First-principles data

At the r²SCAN+D4 level, the (11-20) surface of In3Ga2P2Sb3 (R3m) (4.3 Å film) shows a surface energy of 0.45 J/m2.
According to rMS-RPBEl, a (110) slab of VW2GeSi5 (I4mm, no. 107) (t_film = 9.0 Å) (remark: doubtful: it includes the strain energy of another functional's geometry) has a surface energy of 2.30 J/m2.
At the optB88-vdW level, a (110) slab of Mg3Pd3Ga2 (Cmcm, no. 63) (t_film = 7.7 Å) (remark: doubtful: it includes the strain energy of another functional's geometry) shows a surface energy of 1.17 J/m2.
At the LDA level, a (10-10) slab of Y3CuAl3Ge2 (P-62m, no. 189) (t_film = 6.0 Å) (remark: doubtful: it includes the strain energy of another functional's geometry) shows a surface energy of 1.41 J/m2.